TiSiN₂O (No. 9), (010) surface plane, thickness t = 5.8 Å
functional: PW91
remark: doubtful: it includes the strain energy of another functional's geometry
surface energy σ: 1.6 J/m2

TaNbAsP (No. 44), (100) surface plane, thickness t = 10.2 Å
functional: LDA
remark: doubtful: it includes the strain energy of another functional's geometry
surface energy σ: 2.8 J/m2

marcasite iron ditelluride (No. 58), (001) surface plane, thickness t = 5.8 Å
functional: GGA-PBEsol
remark: doubtful
surface energy σ: 1.1 J/m2

Cu₃Al₄ (No. 12), (100) surface plane, thickness t = 13.1 Å
functional: PET-MAD-S 1.6 (machine-learned potential)
surface energy σ: 1.1 J/m2

BaAgNiP₂ (No. 119), (100) surface plane, thickness t = 8.2 Å
functional: LDA
remark: doubtful: it includes the strain energy of another functional's geometry
surface energy σ: 0.8 J/m2

LiBC5 (Amm2), (010) surface, 7.6 Å film
functional: PBEsol+D3
remark: doubtful: it includes the strain energy of another functional's geometry
surface energy σ: 3.8 J/m2

CaAl2Si2 (P-3m1), (11-20) surface, 8.3 Å film
functional: GGA-PBEsol
surface energy σ: 1.0 J/m2

pyrite-type gold diantimonide, (001) surface plane, thickness t = 10.0 Å
functional: GGA-PBE
remark: doubtful: it includes the strain energy of another functional's geometry
surface energy σ: 0.4 J/m2